First-principles data

According to PET-MAD-S 1.6 (machine-learned potential), Ge2 Pb1 Si2 Sn1 (#1) has a ΔE_mix vs. Ima2 SnGeSi and Ima2 PbGeSi of 9.245 meV/atom.